First-principles data

Within r²SCAN with hybrid band edges, the a-Hf₀.₇Si₀.₃O₁.₄₅N₀.₃₆/4H-SiC heterojunction (remark: a learned potential made the glass; this method failed a lab check: barrier for electrons) is found to have an electron barrier of 0.972 eV.
Within r²SCAN+rVV10 with HSE06 band edges, R3m BaTiO₃(112̄0) contacted by I4/mmm ZrAl₃(101) (remark: this method failed a lab check: a barrier's change between two metals on one substrate) is found to have an electron barrier of 0.24 eV and a hole barrier of 3.43 eV.
nitrogen substituting for oxygen at the Pt(110)/β-Ga₂O₃(100) interface (at a coverage of 1.89 × 10¹⁴ atoms cm⁻²) was studied in r2SCAN meta-GGA (remark: a nearly equal site gives another shift; an idealized interface; this method failed its lab check on Si and Ge), where its electron barrier equals 1.01 eV and its hole barrier equals 2.01 eV.
Within r²SCAN+rVV10 with HSE06 band edges, Cmcm SnSe(111) contacted by Fddd TiGe₂(111) (remark: this method failed a lab check: a barrier's change between two metals on one substrate) is found to have an electron barrier of 0.08 eV and a hole barrier of 0.40 eV.
Within r²SCAN with HSE06 band edges, the LaRh₂/GaN(0001̄) contact (remark: this method failed its lab check) is found to have an electron barrier of 0.57 eV and a hole barrier of 2.58 eV.
the IrO₂(110)/HfS₂ monolayer junction was studied in r²SCAN+rVV10 with HSE06 band edges (remark: this method failed a lab check: a barrier's change between two contacts, against spectra), where its electron barrier equals 0.965 eV and its hole barrier equals 1.088 eV.
R3̄m RbPrSe₂(0001) contacted by P3̄m1 Ti₂O(0001) was studied in r²SCAN+rVV10 with HSE06 band edges (remark: this method failed a lab check: a barrier's change between two metals on one substrate; 4f levels left out), where its electron barrier equals 2.44 eV and its hole barrier equals 0.07 eV.
Within r²SCAN with HSE06 band edges, YGe on Ga2AsSb(001) (remark: this method failed its lab check) is found to have an electron barrier of -0.15 eV and a hole barrier of 0.56 eV.
ZrSi2 on GaSb(001) was studied in r²SCAN with HSE06 band edges (remark: this method failed a lab check: a barrier's change between two contacts on one III–V crystal; this method failed a lab check: a barrier's change between two nitrides or other such compounds on Si or Ge), where its electron barrier equals 0.37 eV and its hole barrier equals 0.17 eV.
Within r²SCAN+rVV10 with HSE06 band edges, Pm-3m ZrIr3(100) on Fm-3m MgS(100) (remark: this method failed a lab check: a barrier's change between two metals on one substrate) is found to have an electron barrier of 0.95 eV and a hole barrier of 2.89 eV.
Within r²SCAN+rVV10 with HSE06 band edges, I4̄2d AgGaS₂(110) contacted by Pmmn CuTe(001) (remark: this method failed a lab check: a barrier's change between two metals on one substrate) is found to have an electron barrier of 0.53 eV and a hole barrier of 1.74 eV.
Within r²SCAN with HSE06 band edges, the LaGa₂/6H-SiC(0001) contact (remark: this method failed its lab check) is found to have an electron barrier of 1.14 eV and a hole barrier of 1.77 eV.
the Ta(100)/MoS₂ monolayer junction was studied in r²SCAN+rVV10 with HSE06 band edges (remark: the sheet didn't stay whole; this method failed a lab check: a barrier's change between two contacts, against spectra), where its electron barrier equals 0.959 eV and its hole barrier equals 1.119 eV.
Within r²SCAN+rVV10 with HSE06 band edges, Cmcm CaPtO₃(011) contacted by Immm Ti₃B₄(001) (remark: this method failed a lab check: a barrier's change between two metals on one substrate) is found to have an electron barrier of 1.48 eV and a hole barrier of 1.63 eV.
Within r²SCAN with HSE06 band edges, the ScNi₂/O-terminated diamond(110) contact (remark: this method failed its lab check) is found to have an electron barrier of 3.27 eV and a hole barrier of 2.03 eV.
the LaPt₅/AlGaN₂(0001̄) contact was studied in r²SCAN with HSE06 band edges (remark: this method failed its lab check), where its electron barrier equals 2.98 eV and its hole barrier equals 1.20 eV.
I4/mmm WSi2(001) on P21 HfZrO4(001) [ferroelectric hafnia (100)] was studied in r²SCAN+rVV10 with HSE06 band edges (remark: this method failed a lab check: a barrier's change between two metals on one substrate), where its electron barrier equals 1.50 eV and its hole barrier equals 4.22 eV.
Within r²SCAN+rVV10 with HSE06 band edges, P4/nmm BaHCl(001) contacted by Pm3̄m Ti₃AlC(100) (remark: this method failed a lab check: a barrier's change between two metals on one substrate) is found to have an electron barrier of 1.17 eV and a hole barrier of 3.27 eV.
Within r²SCAN with HSE06 band edges, the Cu/F-terminated diamond(001) contact (remark: this method failed its lab check) is found to have an electron barrier of 1.41 eV and a hole barrier of 3.89 eV.
I4/mcm Mo2B(001) on Pnma CuSbS2(001) was studied in r²SCAN+rVV10 with HSE06 band edges (remark: this method failed a lab check: a barrier's change between two metals on one substrate), where its electron barrier equals 0.75 eV and its hole barrier equals 0.89 eV.
Within r²SCAN+rVV10 with HSE06 band edges, R3̄c Ga₂O₃(011̄2) contacted by Pm3̄m TbMg(110) (remark: this method failed a lab check: a barrier's change between two metals on one substrate; 4f levels left out) is found to have an electron barrier of 0.22 eV and a hole barrier of 4.41 eV.
Within r²SCAN with HSE06 band edges, ZrPd3 on Si(001) (remark: this method failed its lab check) is found to have an electron barrier of 0.53 eV and a hole barrier of 0.59 eV.
the ErS/AlN(0001) contact was studied in r²SCAN with HSE06 band edges (remark: this method failed its lab check; 4f levels left out), where its electron barrier equals 1.62 eV and its hole barrier equals 3.99 eV.
Pa3̄ SrN₂O₆(111) contacted by P3̄1m Ta₂N(0001) was studied in r²SCAN+rVV10 with HSE06 band edges (remark: this method failed a lab check: a barrier's change between two metals on one substrate), where its electron barrier equals 0.86 eV and its hole barrier equals 4.92 eV.
the TaMoN/BAs(001) contact was studied in r²SCAN with HSE06 band edges (remark: this method failed its lab check), where its electron barrier equals 1.32 eV and its hole barrier equals 0.44 eV.
Within r²SCAN with HSE06 band edges, the Y/3C-SiC(110) contact (remark: this method failed its lab check) is found to have an electron barrier of 0.63 eV and a hole barrier of 1.59 eV.
Within r²SCAN+rVV10 with HSE06 band edges, P4₂/mnm SnO₂(100) contacted by P3̄m1 Sc₂C(011̄1) (remark: this method failed a lab check: a barrier's change between two metals on one substrate) is found to have an electron barrier of -0.76 eV and a hole barrier of 3.61 eV.
Within r²SCAN with HSE06 band edges, the VB/diamond(111) contact (remark: this method failed its lab check) is found to have an electron barrier of 4.10 eV and a hole barrier of 1.20 eV.
Within r²SCAN+rVV10 with HSE06 band edges, C2/c Li₃TaO₄(001) contacted by Cmcm ZrSi₂(010) (remark: this method failed a lab check: a barrier's change between two metals on one substrate) is found to have an electron barrier of 1.54 eV and a hole barrier of 4.62 eV.
Within r²SCAN with HSE06 band edges, the VZn₃/4H-SiC(0001̄) contact (remark: this method failed its lab check) is found to have an electron barrier of 1.59 eV and a hole barrier of 1.54 eV.
the a-Si₀.₆Al₀.₄O₁.₅₄N₀.₁₇/4H-SiC heterojunction was studied in r²SCAN with hybrid band edges (remark: a learned potential made the glass; this method failed a lab check: barrier for electrons), where its electron barrier equals 2.102 eV.
Within r²SCAN+rVV10 with HSE06 band edges, Pnma Sn₂S₃(001) contacted by P3̄m1 Ag₂F(101̄0) (remark: this method failed a lab check: a barrier's change between two metals on one substrate) is found to have an electron barrier of 0.38 eV and a hole barrier of 0.85 eV.